Computed values

- Hf2TiNiSi8 in Pm: LAK DOS near EF (about ±0.4 eV) 0.240 states/eV per atom
- SrBi3, (111) slab, about 12 Å thick: PBE+D3(BJ) work function Φ 3.89 eV